Simulation summary

r²SCAN+rVV10 run on trigonal AsInTe2Zr2 (space group P-3m1) finished: K_0 = 57 GPa
HSE run on orthorhombic indium tantalum oxide (In3TaO7) (space group C2221) finished: mean atomic volume = 12.5 A^3/atom
r²SCAN run on monoclinic sodium lithium aluminum oxide (NaLiAl2O4) (space group P2/m) finished: modulus of rigidity = 106 GPa, elastic modulus (E) = 258 GPa
r²SCAN run on triclinic cobalt nickel aluminum silicide (Co3NiAlSi3) (space group P1) finished: heat of formation = -0.51 eV atom⁻¹
r²SCAN, with faces that a learned potential relaxed and DFT didn't run on hexagonal Si3Ti5, face: (0 0 1) finished: nanoparticle formation energy ΔE_f at a size of 5 nm, using slab models relaxed only with a machine-learned interatomic potential = -0.511 eV atom⁻¹
r²SCAN+rVV10 run on rhombohedral GaPSZn (space group R3m) finished: mean atomic volume = 19.8 A^3/atom
r²SCAN+rVV10 run on Sc4Ge5Cl (space group Cmcm) finished: density ρ = 5.13 g/cm3, signed distance to the hull of all other phases (positive above) = 49 meV/atom, cohesive energy of the solid = 4.81 eV atom⁻¹, DOS at E_F = 0.31 per eV per atom
HSE run on monoclinic magnesium gold tantalum oxide (Mg2Au3TaO6) (space group C2/m) finished: mean atomic volume = 13.0 A^3/atom
r²SCAN+rVV10 run on monoclinic magnesium zinc beryllium telluride (MgZnBe2Te4) (space group P21) finished: mean atomic volume = 26.3 A^3/atom
r²SCAN run on triclinic HIn7Lu27N35Zr (space group P1) finished: density ρ = 11.01 g/cm3, cohesive energy of the solid = 5.95 eV atom⁻¹
evGW0 from r²SCAN run on monoclinic tungsten molybdenum telluride (WMoTe4) (space group Pm) finished: minimum direct band gap (evGW0) = 1.31 eV
HSE run on Sb2SiSe4 (space group P42/m) finished: calculated band-gap energy = 2.33 eV